InGa3As2Sb2 in Cmm2, -1% biaxial strain in the (001) plane by PBE (remark: without LO-TO splitting) → highest zone-center phonon frequency 222 cm-1